Computed values

* tetragonal TaNbRu$_2$ (P4/mmm): r²SCAN mean atomic volume 15.9 Å³/atom
* tetragonal Y$_2$MgBi (P4/mmm): r2SCAN+rVV10 magnitude of the spin contribution to the yttrium magnetic moment in the presence of SOC 0.29 μ_B
* orthorhombic BaMn$_2$O$_3$ (Immm): r2SCAN+U Mn quadrupolar coupling magnitude 18.8 MHz, highest Mn NQR frequency 5.51 MHz
* AgInZrSe3 (P21/m): HSE theoretical E$_g$ (direct) 0.85 eV, theoretical band gap with SOC 0.77 eV
* orthorhombic K$_2$NaInP$_2$ (Ibam): r2SCAN+rVV10 ΔE(VB1–VB2) 0.07 eV
* trigonal CmH$_2$Cl (P$\bar{3}$m1): r2SCAN+rVV10 electric field gradient V$_{zz}$ at Cl -0.195 ×10²¹ V/m², Cl quadrupolar asymmetry parameter η$_Q$ 0.31, Cl quadrupolar coupling magnitude 0.385 MHz, highest Cl NQR frequency 0.196 MHz
* triclinic CsNiCr$_2$O$_8$ (P$\bar{1}$): r2SCAN+U Curie-Weiss temperature θ$_{CW}$ 0.13 K
* orthorhombic Y$_3$Rh$_2$Ga$_9$ (Immm): r²SCAN per-atom electron population of the occupied Y(4d) states 2.1, barycentre of the filled part of the Y 4d band referenced to the Fermi energy -2.78 eV, per-atom electron population of the occupied Rh(4d) states 8.4, barycentre of the filled part of the Rh 4d band referenced to the Fermi energy -2.70 eV, per-atom electron population of the occupied Ga(4s) states 1.0, barycentre of the filled part of the Ga 4s band referenced to the Fermi energy -7.32 eV
* tetragonal Zr$_2$Ni$_9$Ge (P4/mmm): r²SCAN ε$_2$ at 0.5 eV excluding the intraband (Drude) term 15, ε$_2$ at 0.75 eV excluding the intraband (Drude) term 39, ε$_2$ at 1 eV excluding the intraband (Drude) term 46, ε$_2$ at 1.25 eV excluding the intraband (Drude) term 47, ε$_2$ at 1.5 eV excluding the intraband (Drude) term 50, ε$_2$ at 2 eV excluding the intraband (Drude) term 33
* trigonal Cs$_2$AmF$_6$ (P$\bar{3}$m1): r²SCAN E$_f$ -3.38 eV per atom
* Cs2Ba2(CO3)3 (I213): r²SCAN Ba quadrupolar coupling magnitude 55.1 MHz, highest Ba NQR frequency 27.6 MHz, electric field gradient V$_{zz}$ at C 2.98 ×10²¹ V/m², C quadrupolar asymmetry parameter η$_Q$ 0.03
* orthorhombic AgZn$_3$ (Pmm2): r²SCAN ε$_2$ at 0.5 eV excluding the intraband (Drude) term 27, ε$_2$ at 0.75 eV excluding the intraband (Drude) term 19, ε$_2$ at 1 eV excluding the intraband (Drude) term 19, ε$_2$ at 1.25 eV excluding the intraband (Drude) term 12, ε$_2$ at 1.5 eV excluding the intraband (Drude) term 12, ε$_2$ at 2 eV excluding the intraband (Drude) term 30